First-principles data

Q: What does HSE06 at r2SCAN's lattice give for a nearest-neighbor Ga_Mg–B_Mg pair in rock-salt magnesia (charge state 0, Cs symmetry)?
A: The mean distance from B to 2 O neighbours (for the defect's B) is 1.377 Å.